DFT results

Within r2SCAN ΔSCF on r2SCAN+rVV10 geometries, a surface Hf atom (bonded to 6 O, and to N of the adsorbate; 3.1 Å below the adsorbate-free surface's top heavy atom; one of 2 alike) beside intact adsorbed NH on HfO₂ (amorphous, 6.7 surface OH per nm²) (coverage 0.84 per nm²) (remark: its lab check passed, but had no case like this; one small patch, and a learned potential made the glass; a bond of the surface opens; less sure for a transition metal in a compound) is found to have a core-level Hf 4f7/2 binding-energy shift (relative to the substrate's own line) of 0.04 eV, an initial-state part of the Hf 4f7/2 shift (relative to the substrate's own line) of -0.04 eV and a final-state (screening) part of the Hf 4f7/2 shift (relative to the substrate's own line) of 0.08 eV. A Hf atom (bonded to 3 N and C, and to 3 N of the surface) of intact adsorbed HfCp(NMe2)3 on bare β-Si₃N₄ (0001) surface (coverage 0.67 per nm²) was studied in PBEsol ΔSCF on r2SCAN+rVV10 geometries (remark: not checked against measurements; the surface is metastable, as it has a lower form; partly dissociated, with a bond stretched by over 18%; at best metastable, as a reacted form is lower; less sure, as electrons probably drifted into a level that the hole pulls down; less sure for a transition metal in a compound), where its core-level Hf 4f7/2 binding-energy shift (relative to Hf bonded to 3 N and 5 C in gaseous HfCp(NMe2)3) equals 1.69 eV.